Simulation summary

Within r2SCAN+U, Mn2(PO4)3 [R-3] is found to have a mean Mn Bader volume of 6.5 Å^3, a mean P Bader volume of 2.8 Å^3 and a mean O Bader volume of 14.7 Å^3.